Calculated properties

[transition-state theory on optB88-vdW//r2SCAN+rVV10] Ru(0001), with a quarter layer of O in hcp hollows (2×2), reaction [C4H9S]* + MoO2Cl2 → Cl* + [C4H9S]MoO2Cl at a full inhibitor layer of butanethiol (bound by BuSH → C4H9S* + ½ H2; 5.7 per nm²), less one molecule per cell,, 1.76 nm² cell, gas at 10 Pa (remark: not checked against measurements; from a constrained structure, not a true saddle; the reference layer relaxed to a lower form; the top may be a constrained point on the way into the layer; with estimated vibrations): k_B T² d ln k/dT for the reaction from the adsorbed state at 400 °C = 0.69 eV, log10(k/s⁻¹) from the adsorbed state at 400 °C = 7.7, log10 of the rate constant of the reverse reaction in s⁻¹ at 400 °C = 11.3, log10 of the probability of reaction per gas-surface collision at 400 °C = -8.8
[rev-vdW-DF2//r2SCAN+rVV10] a-HfO2 (6.7 OH/nm²), reaction C2F3O2* + H2O → CF3COOH + OH* at a full inhibitor layer of CF3COOH (bound by CF3COOH + OH* → C2O2F3* + H2O; 4.2 per nm²), 1.19 nm² periodic slab model (remark: r2SCAN+rVV10 missed its lab check on layers' densities and losses; a higher saddle may lie on the way; one patch of a glass that a learned potential made): transition-state energy relative to the adsorbed state = 1.55 eV, saddle-point energy relative to the isolated reactants = 0.46 eV
[transition-state theory on optB88-vdW//r2SCAN+rVV10] W(110) (clean surface), reaction Hf(MeCp)2Me(OMe) → Hf(MeCp)2(OMe)* + Me* (Hf(MeCp)2Me(OMe) = methoxo(methyl)bis(methylcyclopentadienyl)hafnium) at a full inhibitor layer of butanethiol (bound by BuSH → C4H9S* + ½ H2; 6.1 per nm²), less one molecule per cell,, 1.48 nm² surface unit cell, gas-phase pressure of 10 Pa (remark: not checked against measurements; from a constrained structure, not a true saddle; the final products' energy is unknown; the reference layer relaxed to a lower form; with estimated vibrations): log10(net TOF / s⁻¹) at 150 °C, without competing reactions = -61.6, log10(net TOF / s⁻¹) at 250 °C, without competing reactions = -50.8, log10(net TOF / s⁻¹) at 350 °C, without competing reactions = -43.5
[rev-vdW-DF2//r2SCAN+rVV10] a-SiO2 (4.1 OH/nm²), reaction O-[C3H9Si]* + Si(OH)(OtBu)3 → O-Si(OtBu)3* + [C3H9Si]OH (Si(OH)(OtBu)3 = tris(tert-butoxy)(hydroxy)silane) at a full inhibitor layer of (dimethylamino)trimethylsilane (bound by SiMe3(NMe2) + H* → SiC3H9* + C2H7N; 2.8 per nm²), less one molecule per cell,, 1.45 nm² periodic slab model (remark: not checked against measurements; one patch of a glass that a learned potential made; the slab has a lower form): energy change of reaction from isolated reactants to adsorbed products = 0.43 eV, ΔE_rxn (separated reactants → separated products) = 0.59 eV
[optB88-vdW//r2SCAN+rVV10] TiN(111) slab with F adatoms filling all the positions that would continue the N sublattice, MoOCl4 adsorbed, 0.93 nm² periodic slab model (remark: not checked against measurements; includes a rearrangement of the surface): E_ads of the molecule (negative = bound) = -0.90 eV
[transition-state theory on ωB97M-V//r2SCAN+rVV10] a-Al2O3 (7.2 OH/nm²), reaction ZnEt2 → ZnEt* + Et* (ZnEt2 = diethylzinc), 1.11 nm² surface unit cell, gas-phase pressure of 10 Pa (remark: r2SCAN+rVV10 missed its lab check on sticking probabilities; an approximate top, which may be no true saddle; one patch of a glass that a learned potential made; other bonds change too; the product can fall back, so it assumes a further step that takes 1 s; the slab has a lower form; with estimated vibrations): log10(net TOF / s⁻¹) at 150 °C, without competing reactions = -11.6, log10(net TOF / s⁻¹) at 250 °C, without competing reactions = -12.0, log10(net TOF / s⁻¹) at 350 °C, without competing reactions = -12.3, log10(net TOF / s⁻¹) at 450 °C, without competing reactions = -12.5
[r2SCAN+rVV10] Si(110), with one H on each top Si atom, methoxo(methyl)bis(methylcyclopentadienyl)hafnium adsorbed, 1.25 nm² cell: shortest distance from the molecule's H to the surface's Si = 3.06 Å
[r2SCAN+rVV10] bare β-Mo2N(001), reaction HfCl4 → HfCl3* + Cl*, 1.44 nm² cell (remark: this method missed its lab check on barriers; r2SCAN+rVV10's magnetism here may be an artefact; the slab has a lower form): transition-state energy relative to the adsorbed state = 0.88 eV, saddle-point energy relative to the isolated reactants = -3.20 eV